First-principles data

1. Cs$_6$K$_7$ (P6$_3$/mmc): r2SCAN+rVV10 magnetic moment per atom 0.00 μB/atom
2. CdZnTe2 (I-42d): r2SCAN+rVV10 crystallographic density D$_x$ 5.72 g/cm³, energy relative to competing phases 3 meV per atom, cohesive energy E$_c$ 2.51 eV atom⁻¹
3. BiOS (Cmce): r2SCAN magnetic moment per atom 0.00 μB/atom
4. Pb$_2$SiS$_4$ (P2$_1$/c): r2SCAN magnetic moment per atom 0.00 μB/atom